DFT results

According to PBE+D3(BJ), a free-standing 2D crystal of VSnS₃Se (space group Cm, No. 8) (thickness 1 layer) has a magnetic moment of 0.14 μB/atom. According to GGA-PBEsol, the (001) surface of B20 MnSi (space group P213) (8.9 Å film) has a magnetic moment of 0.76 μB/atom. According to r²SCAN, Pb₂Bi₂Fe₂ZrTiO₁₂ (space group C2, No. 5) (remark: not the ground state) has a magnetic moment of 0.50 μB/atom. At the r²SCAN level, SrMn2As2 (space group P-3m1) (remark: not the ground state) shows a magnetic moment of 1.31 μB/atom. At the GGA-PBEsol level, CoAgAl2 (space group P4/mmm) shows a magnetic moment of 0.12 μB/atom. According to GGA-PBE, Co2NiPt2CuAl6 (space group Pmm2) has a magnetic moment of 0.09 μB/atom. According to DFT-LDA, the (100) surface plane of KCoMnAs₂ (space group I4̄m2, No. 119) (7.6 Å thin film) has a magnetic moment of 0.59 μB/atom. At the GGA-PBEsol level, RuCoRh (space group P3m1, No. 156) shows a magnetic moment of 0.46 μB/atom. According to GGA-PBE, the (100) surface plane of CaCo₂P₂ (space group I4/mmm, No. 139) (3.9 Å thin film) has a magnetic moment of 0.00 μB/atom. At the DFT-LDA level, MnPd₄Zn (space group P2₁/m, No. 11) (remark: not the ground state) shows a magnetic moment of 0.76 μB/atom. According to RPBE, a (010) film of FeCoB2 (about 8 Å thick (on the ordered crystal's own axes), with Mn for the outermost Fe) has a magnetic moment of 0.51 μB/atom. At the TPSS level, TiVO₄ (space group I4̄m2, No. 119) shows a magnetic moment of 0.17 μB/atom. At the WC level, Mg₂CeLa (space group Fm3̄m, No. 225) shows a magnetic moment of 0.23 μB/atom. At the r2SCAN+D3(BJ) level, tolbachite (copper(II) chloride) (space group C2/m, No. 12) shows a magnetic moment of 0.33 μB/atom. According to GGA-PBE, Ta4Co8Al3Ag (space group I4/mmm) has a magnetic moment of 0.32 μB/atom. According to GGA-PBE, BaSrNiWO₆ (space group F4̄3m, No. 216) has a magnetic moment of 0.20 μB/atom. According to GGA-PBE, the (001) surface plane of NaTmO₂ (space group I4₁/amd, No. 141) (10.3 Å thin film) has a magnetic moment of 0.50 μB/atom. According to GGA-PBEsol, the (110) surface plane of tetrataenite (NiFe) (8.7 Å thin film) has a magnetic moment of 1.69 μB/atom. At the GGA-PBEsol level, the (110) surface plane of tetragonal gadolinium dicarbide (7.8 Å thin film) (remark: not the ground state) shows a magnetic moment of 2.31 μB/atom. At the GGA-PBEsol level, MnGa (space group P213) shows a magnetic moment of 1.00 μB/atom. At the GGA-PBE level, La₂ScFeO₆ (space group P6̄m2, No. 187) (remark: not the ground state) shows a magnetic moment of 0.43 μB/atom. According to GGA-PBEsol, a (111)-oriented film of PtNi₃ (approximately 8 Å thick, with Ge on the outermost Pt sites) has a magnetic moment of 0.35 μB/atom. According to DFT-LDA, the (110) surface plane of PdNi₃ (space group Pmmm, No. 47) (8.3 Å thin film) has a magnetic moment of 0.58 μB/atom. At the r²SCAN level, the (010) surface of HfTiVN3 (space group Imm2) (6.5 Å film) (remark: doubtful) shows a magnetic moment of 0.18 μB/atom.